Simulation summary

We ran r²SCAN+rVV10 on the polar Pca2₁ phase of HfO2 with 12.5 cat.% Y and compensating vacancies on 3.12% of O sites (-2% biaxial strain relative to the polar phase's (111) plane, lowest-energy orientation for this phase, one Hf28Y4O62 SQS cell) and found that its average AIM (Bader) charge of Y is 2.24 e, its average AIM (Bader) charge of Hf is 2.72 e and its average AIM (Bader) charge of O is -1.37 e.